DFT results

Within r²SCAN+rVV10, the reaction Ru(EtCp)2 → Ru(EtCp)* + EtCp* (Ru(EtCp)2 = bis(ethylcyclopentadienyl)ruthenium) at a full inhibitor layer of iodoethane (bound by EtI → C2H5* + I*; 2.7 per nm²), less one molecule per cell, on bare Cu(111) (1.48 nm² cell) (remark: not checked against measurements; the inhibitors move aside, over an unknown barrier) is found to have an adsorbed-product state energy with respect to the isolated reactants of -0.30 eV.

Within rev-vdW-DF2, the dissociation of CNH* into CN* and H* on the Si-terminated TiSi(210) surface (lattice parameters b < c < a) (remark: not checked against measurements) is found to have an energy of reaction with all species adsorbed separately of -0.05 eV.

Within r²SCAN+rVV10, the reaction BuCCH → C6H9* + H* (by C-H scission; BuCCH = 1-hexyne) on pristine Ru(0001) (1.01 nm² cell) (remark: not checked against measurements) is found to have an adsorbed-product state energy with respect to the isolated reactants of -3.86 eV.

The reaction O-[C3H9Si]* + MoCp2H2 → O-MoH(C5H5)2* + [C3H9Si]H (MoCp2H2 = bis(cyclopentadienyl)dihydridomolybdenum) at a full inhibitor layer of (dimethylamino)trimethylsilane (bound by SiMe3(NMe2) + H* → SiC3H9* + C2H7N; 2.8 per nm²) on a-SiO$_2$ slab with 4.1 surface OH per nm² (1.45 nm² cell) was studied in rev-vdW-DF2//r²SCAN+rVV10 (remark: not checked against measurements; one patch of a glass that a learned potential made; the slab has a lower form), where its adsorbed-product state energy with respect to the isolated reactants equals 1.44 eV and its reaction energy from the separated reactants to the separated products equals 0.78 eV.

The reaction [C5H7O2]* + Hf(MeCp)2Me(OMe) → Me* + [C5H7O2]Hf(MeCp)2(OMe)* (Hf(MeCp)2Me(OMe) = methoxo(methyl)bis(methylcyclopentadienyl)hafnium) at a full inhibitor layer of acetylacetone (enol) (bound by Hacac + OH* → C5H7O2* + H2O; 3.3 per nm²), less one molecule per cell, on a-HfO$_2$ slab with 6.7 surface OH per nm² (1.19 nm² cell) was studied in rev-vdW-DF2//r²SCAN+rVV10 (remark: not checked against measurements; a product has no bond to the surface, and might desorb; one patch of a glass that a learned potential made), where its adsorbed-product state energy with respect to the isolated reactants equals 0.47 eV.

CH$_3$CH$_2$CH$_2$* → CH$_3$CHCH$_2$* + H* on Mo(321) was studied in rev-vdW-DF2 (remark: not checked against measurements), where its energy of reaction with all species adsorbed separately equals -0.41 eV.

Within r²SCAN+rVV10//rev-vdW-DF2, the reaction Al(CH3CH(CH2)CH3)2(Me-amd)* → Al(CH3CH(CH2)CH3)(Me-amd)* + CH3CH(CH2)CH3* on Al-terminated θ-CuAl2(001) (Me-amd: N,N'-dimethylacetamidinate) (remark: this method puts whole depositions too far uphill) is found to have an energy of reaction with all species adsorbed separately of -0.23 eV.

the elementary step SiH$_3$Cl* → SiH$_2$Cl* + H* on the Si-terminated (111) surface of CoSi$_2$ at a preadsorbed Si coverage of 16.1 nm⁻² (1.12 nm² cell) was studied in optB88-vdW//rev-vdW-DF2 (remark: not checked against measurements), where its energy of reaction with all species adsorbed separately equals -0.85 eV.

Within optB88-vdW//r²SCAN+rVV10, the reaction OH* + pyrrole → NC4H4* + H2O on a-Al$_2$O$_3$ slab with 7.2 surface OH per nm² (1.11 nm² cell) (remark: not checked against measurements; one patch of a glass that a learned potential made; other bonds change too; the slab has a lower form) is found to have an adsorbed-product state energy with respect to the isolated reactants of -0.01 eV, a reaction energy from the separated reactants to the separated products of 0.97 eV and a gaseous product desorption energy of 0.99 eV.

The reaction O-H* + Hf(NEtMe)4 → O-Hf(NEtMe)3* + HNEtMe (Hf(NEtMe)4 = tetrakis(ethylmethylamido)hafnium) on NH$_2$/OH/NH-terminated amorphous Si$_2$N$_2$O (1.7, 3.4 and 3.4 groups/nm², respectively) (1.18 nm² cell) was studied in HSE06-D3(BJ)//r²SCAN+rVV10 (remark: not checked against measurements; its edge-sharing tetrahedra may be unusually reactive; one patch of a glass that a learned potential made; the slab has a lower form), where its adsorbed-product state energy with respect to the isolated reactants equals -2.38 eV, its reaction energy from the separated reactants to the separated products equals -1.71 eV, its annealed-surface reaction energy, separated reactants to separated products equals -1.86 eV and its gaseous product desorption energy equals 0.67 eV.

the surface reaction cyclo[CCHCH(O)CHCH](ads) → cyclo[CCCH(O)CHCH](ads) + H(ads) on Ir(211) was studied in rev-vdW-DF2 (remark: not checked against measurements), where its energy of reaction with all species adsorbed separately equals -0.28 eV.

The etch step (*Si)2(*SiCl)GeCl + Cl(g) → Ge-Cl-Si, with the radical bridging the two atoms whose bond has parted (Cl• breaking the Ge-Si dimer bond, from the Ge side; Ge in place of the reacting Si atom) on silicon (100)-(2×1) with a single chlorine on each dimer atom (1.18 nm² cell) was studied in HSE06-D3(BJ)//r²SCAN+rVV10 (remark: not checked against measurements; its electronic state is in doubt; other bonds change too; without the halogen atom's spin-orbit coupling), where its reaction energy from the separated reactants to the product equals -1.38 eV.

the reaction Ti(CH3CH(CH3)O)2(NH3)* → Ti(CH3CH(CH3)O)2* + NH3* on N/Ti-terminated TiN(100) was studied in RPBE//rev-vdW-DF2 (remark: this method puts whole depositions too far uphill), where its energy of reaction with all species adsorbed separately equals 0.07 eV.

Within optB88-vdW//rev-vdW-DF2, the dissociation of adsorbed SiHF$_2$ into adsorbed SiHF and F on Si/Ti-terminated C54 TiSi$_2$(131) (a < b < c setting) (remark: not checked against measurements) is found to have an energy of reaction with all species adsorbed separately of -0.38 eV.

Within r²SCAN+rVV10//rev-vdW-DF2, the surface reaction SiCl* + H* → HCl* + Si* on the Si-terminated tetragonal WSi$_2$(112) surface (remark: not checked against measurements) is found to have an energy of reaction with all species adsorbed separately of 1.50 eV.

Within r²SCAN+rVV10, the reaction [C2H3O2]* + MoCl5 → Cl* + [C2H3O2]MoCl4* at a full inhibitor layer of acetic acid (bound by AcOH + OH* → C2H3O2* + H2O; 3.9 per nm²), less one molecule per cell, on a-Ta$_2$O$_5$ slab with 4.7 surface OH per nm² (1.27 nm² cell) (remark: not checked against measurements; in the adsorbed product the ligand only bridges to the surface; one patch of a glass that a learned potential made; other bonds change too; the slab has a lower form) is found to have an adsorbed-product state energy with respect to the isolated reactants of -1.46 eV.

Within optB88-vdW//rev-vdW-DF2, CHNH$_2$* → CHNH* + H* on the Mo/N-terminated β-Mo$_2$N(001) surface (remark: not checked against measurements) is found to have an energy of reaction with all species adsorbed separately of -0.57 eV.

Within optB88-vdW//rev-vdW-DF2, the reaction SiH3F* → SiH3* + F* on Si-terminated tetragonal MoSi2(112) (remark: not checked against measurements) is found to have an energy of reaction with all species adsorbed separately of -1.12 eV.

Within r²SCAN+rVV10//rev-vdW-DF2, cyclo[CH(SiCl)CHCHCHCH]* → cyclo[CH(Si)CHCHCHCH]* + Cl* on Ni-terminated δ-Ni$_2$Si(100) (axes b < a < c) (remark: not checked against measurements) is found to have an energy of reaction with all species adsorbed separately of -0.45 eV.

the reaction Si2* → 2 Si* on Al/Co-terminated CoAl(110) was studied in r²SCAN+rVV10//rev-vdW-DF2 (remark: not checked against measurements; the slab's lower magnetic state isn't used), where its energy of reaction with all species adsorbed separately equals -0.11 eV.

Within rev-vdW-DF2, the reaction TaH2(Cp)* → TaH(Cp)* + H* on N-terminated ε-TaN(10-11) (remark: this method puts whole depositions too far uphill) is found to have an energy of reaction with all species adsorbed separately of -0.02 eV.

Within optB88-vdW//rev-vdW-DF2, SiH$_2$OCH(CH$_2$N(CH$_3$)$_2$)(CH$_3$)* → SiHOCH(CH$_2$N(CH$_3$)$_2$)(CH$_3$)* + H* on the Si-terminated NiSi$_2$(111) surface (remark: not checked against measurements) is found to have an energy of reaction with all species adsorbed separately of 0.36 eV.

Within rev-vdW-DF2, the reaction Ru(dmbd)(CO)3* → Ru(CO)3* + dmbd* on Al-terminated RuAl(100) (dmbd: 2,3-dimethylbutadiene) (remark: this method puts whole depositions too far uphill) is found to have an energy of reaction with all species adsorbed separately of -2.74 eV.